DFT results

When Ti substituting for In in InGaAl2P4 [Amm2] (1 in 4) is calculated with PET-OMat-S (machine-learned potential), the substitution energy E_sub is -0.3 eV. When Nb incorporated on the Zr sublattice (Nb_Zr) (13-fold site) in Zr₃AgZn₂ intermetallic [P4/mmm] (1 of 12 replaced) is calculated with WC (remark: doubtful: it includes the strain energy of another functional's geometry), the substitution energy E_sub is 0.5 eV.